Crystal & Space group & Theory & Volume per atom [Å³ per atom] \\
\hline
rhombohedral Y3Ag3ZrSe8 & R-3m & r2SCAN+rVV10 & 24.9 \\
monoclinic Ca2HfZrAs4 & P2/m & r²SCAN & 22.9 \\
hexagonal Nb2NiGa3 & P63/mmc & r²SCAN & 14.5 \\
tetragonal Ba2SrAg2 & P4/mbm & r²SCAN & 38.5 \\